orthorhombic (Pca2_1) Hf₀.₅Zr₀.₅O₂(001) ferroelectric capacitor with Mo(110) electrodes at zero bias, 8 cation planes thick, ordered alloy, bcc Mo strained to fit the film, abrupt single-domain model, polarization counted from cubic fluorite, with 1/2 O removed and 1/2 F added for each outermost cation at its top interface, at the bottom electrode by r2SCAN+rVV10 (remark: this method missed its lab check; includes any change in the interface's bonding) → change in the electron barrier on polarization switching (pointing away from the electrode minus toward it) 0.06 eV, effective screening length 0.005 Å
a shorted capacitor of polar (Pca21) Hf0.5Zr0.5O2 (001) between RuAl(110) electrodes, 8 cation planes thick, ordered alloy, CsCl-type RuAl strained to fit the film, abrupt single-domain model, polarization counted from cubic fluorite, with 1/2 F added for each outermost cation at its top interface, at the top electrode by spin-polarized r2SCAN+rVV10 on geometries relaxed without spin (remark: the same calculation in r2SCAN+rVV10 missed its lab check; includes any change in the interface's bonding) → change in the electron barrier on polarization switching (pointing away from the electrode minus toward it) -0.65 eV